r²SCAN+rVV10 gives a gain peak (mostly the bend of OH bonded to two Al and Hf) in the infrared difference spectrum (after less before, reacting groups only, field normal to the surface, 20 cm-1 line width) of the step O-H* + HfBr4 → O-HfBr3* + HBr on hydroxylated α-Al2O3(0001), with 15.3 bridging OH per nm² (1.4 nm² cell) (remark: not checked against measurements; the product may have lower forms) a ΔI_IR gained per cell (equal-height single line) of 110 km/mol.
r²SCAN+rVV10 predicts that a gain peak (mostly the symmetric C-H stretch of CH3 bonded to Si; the higher in wavenumber of 2 such) in the infrared difference spectrum (after less before, reacting groups only, field normal to the surface, 20 cm-1 line width) of the step O-H* + SiMe3(NMe2) → O-SiMe3* + HNMe2 on bixbyite Y2O3(111) hydroxylated to 3.1 bridging OH groups per nm² (cell area 1.9 nm²) (remark: not checked against measurements; the product may have lower forms) has a ΔI_IR gained per cell (equal-height single line) of 2.1 km/mol.
r²SCAN+rVV10 predicts that a gain peak (mostly the symmetric C-H stretch of CH3 bonded to Si) in the infrared difference spectrum (after less before, reacting groups only, field normal to the surface, 20 cm-1 line width) of the step N-H* + SiMe3(NMe2) → N-SiMe3* + HNMe2 on amorphous Si3N4 with 4.3 NH2 and 4.3 NH per nm² (1.2 nm² cell) (remark: not checked against measurements; one small patch, and a learned potential made the glass; the product may have lower forms) has a ΔI_IR gained per cell (equal-height single line) of 3.8 km/mol.
r²SCAN+rVV10 predicts that a gain peak (mostly the bend of OH bonded to Si; the lower in wavenumber of 2 such) in the infrared difference spectrum (after less before, reacting groups only, field normal to the surface, 20 cm-1 line width) of the step O-H* + SiMe3(NEt2) → O-SiMe2(NEt2)* + CH4 on SiO2(101) (α-cristobalite, 4.9 single silanols/nm²) (cell area 1.6 nm²) (remark: not checked against measurements; the product may have lower forms) has a ΔI_IR gained per cell (equal-height single line) of 33 km/mol.
r²SCAN+rVV10 predicts that a gain peak (mostly the Si-H stretch of SiH bonded to three Mo) in the infrared difference spectrum (after less before, reacting groups only, field normal to the surface, 20 cm-1 line width) of the step SiH3(NiPr2) → SiH3* + NiPr2* on bare (110)-oriented Mo (cell area 1.1 nm²) (remark: not checked against measurements; the product may have lower forms) has a ΔI_IR gained per cell (equal-height single line) of 31 km/mol.
r²SCAN+rVV10 predicts that a gain peak (mostly the O-H stretch of hydrogen-bonded OH bonded to two Hf; the higher in wavenumber of 2 such) in the infrared difference spectrum (after less before, reacting groups only, field normal to the surface, 20 cm-1 line width) of the step O-H* + MoF6 → O-MoF5* + HF on hydroxylated m-HfO2(-111) surface (OH coverage: 2.3 nm⁻² terminal, 2.3 nm⁻² bridging) (cell area 1.3 nm²) (remark: not checked against measurements; other bonds also changed, which the equation doesn't show; the product may have lower forms) has a ΔI_IR gained per cell (equal-height single line) of 68 km/mol.
r²SCAN+rVV10 gives a gain peak (mostly the antisymmetric deformation of CH3 bonded to C) in the infrared difference spectrum (after less before, reacting groups only, field normal to the surface, 20 cm-1 line width) of the step Pt(MeCp)Me3 → Pt(MeCp)Me2* + Me* on Ru(0001), with a quarter layer of O in hcp hollows (2×2) (cell area 1.0 nm²) (remark: not checked against measurements; the product may have lower forms) a ΔI_IR gained per cell (equal-height single line) of 9.1 km/mol.
r²SCAN+rVV10 predicts that a gain peak (mostly the umbrella of CH3 bonded to Si) in the infrared difference spectrum (after less before, reacting groups only, field normal to the surface, 20 cm-1 line width) of the step SiMe3Cl → SiMe3* + Cl* on clean p(2×2)-reconstructed Si(100) surface with asymmetric dimers (cell area 1.2 nm²) (remark: not checked against measurements; the product may have lower forms) has a ΔI_IR gained per cell (equal-height single line) of 5.1 km/mol.